We ran r²SCAN+rVV10 on an unsupported (001) nanosheet comprising 6 cationic layers of t-Hf0.5Zr0.5O2 (P42/nmc) (indexed on a 3.6 × 3.6 × 5.2 Å cell, Hf and Zr in alternate planes, with 4 H2O taken up on each face per 26 Å² cell) (remark: not checked against measurements; the film left that phase as it relaxed, and what it became depends on the search) and found that its cation Bader charge averaged over cation layer 1 on both sides (layer 1 = outermost) is 2.67 e, its cation Bader charge averaged over cation layer 2 on both sides (layer 1 = outermost) is 2.67 e and its cation Bader charge averaged over cation layer 3 on both sides (layer 1 = outermost) is 2.67 e. We ran r²SCAN+rVV10 on a free-standing (101) film of 8 cation layers cut from polar orthorhombic (Pca21) HfO2 (polar axis c, with 5 H2O taken up on each face per 36 Å² cell) (remark: not checked against measurements; it may have no barrier to the lower form; only metastable) and found that its mean Bader charge of the cations in cation layer 1 from the face the polarization points toward is 2.68 e, its mean Bader charge of the cations in cation layer 2 from the face the polarization points toward is 2.66 e, its mean Bader charge of the cations in cation layer 3 from the face the polarization points toward is 2.66 e, its mean Bader charge of the cations in cation layer 4 from the face the polarization points toward is 2.66 e, its mean Bader charge of the cations in cation layer 5 from the face the polarization points toward is 2.67 e and its mean Bader charge of the cations in cation layer 6 from the face the polarization points toward is 2.66 e. When a vacuum-separated ZrO2 (110) slab containing 3 cation planes and constructed from the cubic structure (space group Fm-3m) (bare, held to its symmetry) is calculated with r²SCAN+rVV10 (remark: not checked against measurements; keeps its phase only while its symmetry is held), the cation Bader charge averaged over cation layer 1 on both sides (layer 1 = outermost) is 2.63 e and the cation Bader charge averaged over cation layer 2 on both sides (layer 1 = outermost) is 2.70 e.